Simulation summary

Task: estimate the ωB97X-D3(BJ) result for the gas-phase reaction of Rh(C2H4)2(acac) with PH3 to give RhH(C2H4)2(acac)(PH2) (acac: acetylacetonate).
Answer: Hirshfeld charge on the Rh in the product 0.36 e

Task: estimate the ωB97X-D3(BJ) result for the gas-phase reaction of the precursor Rh(acac)(cod) with the co-reactant CH3CH2I, giving Rh(C2H5)(acac)(cod)I by oxidative addition (acac: acetylacetonate, cod: 1,5-cyclooctadiene).
Answer: Hirshfeld charge on the Rh in the product 0.42 e

Q: What does ωB97X-D3(BJ) give for the homogeneous gas reaction RhCl3 + SiF2 → Rh(SiClF2)Cl2 (bond insertion)?
A: The Hirshfeld charge on the Rh in the product is 0.38 e and the Hirshfeld charge on the Si in the product is 0.38 e.